BLYP run on L11 CuPt, +1% biaxial strain in the (0001) plane finished: average DOS within approximately ±0.2 eV of the Fermi level = 0.478 states/eV per atom, mean magnitude of the group velocity on the Fermi surface = 6.712 10⁵ m/s, average of the two in-plane principal stresses (tension taken as positive) = 2.446 GPa
GGA-PBEsol run on trigonal AsBrMnNi in P3m1, at 16 GPa finished: average DOS within approximately ±0.2 eV of the Fermi level = 0.602 states/eV per atom, mean magnitude of the group velocity on the Fermi surface = 2.454 10⁵ m/s, spin polarisation in the vicinity of the Fermi level = -11.48 %, maximum local spin moment = 2.697 Bohr magnetons
r²SCAN run on hexagonal AgBSi in P6_3/mmc, at 7.5 GPa finished: average DOS within approximately ±0.2 eV of the Fermi level = 0.137 states/eV per atom
WC run on cubic gallium(III) nitride (GaN) in Fm-3m, on the lattice of ScN finished: average DOS within approximately ±0.2 eV of the Fermi level = 0.264 states/eV per atom, mean magnitude of the group velocity on the Fermi surface = 3.096 10⁵ m/s
GGA-PBEsol run on hexagonal MoN2Zr in P-6m2, -1.5% biaxial strain in the (0001) plane finished: average DOS within approximately ±0.2 eV of the Fermi level = 0.254 states/eV per atom, E(ε) − E(0) = 9.889 meV per atom, average of the two in-plane principal stresses (tension taken as positive) = -9.464 GPa
GFN1-xTB (tight binding) run on trigonal CGe7 in P3m1 finished: average DOS within approximately ±0.2 eV of the Fermi level = 0.130 states/eV per atom, stiffness matrix element C11 = 109.2 GPa, stiffness matrix element C12 = 100.7 GPa, stiffness matrix element C13 = 58.08 GPa, stiffness matrix element C33 = 158.6 GPa, stiffness matrix element C44 = 24.05 GPa
GGA-PBE run on lanthanum tritelluride (LaTe3), two-dimensional structure, +1% biaxial strain in its plane (remark: doubtful) finished: average DOS within approximately ±0.2 eV of the Fermi level = 0.260 states/eV per atom
rSCAN run on FePtPd2 in Fm-3m finished: average DOS within approximately ±0.2 eV of the Fermi level = 0.677 states/eV per atom, mean magnitude of the group velocity on the Fermi surface = 3.396 10⁵ m/s, spin polarisation in the vicinity of the Fermi level = -35.17 %, maximum local spin moment = 3.466 Bohr magnetons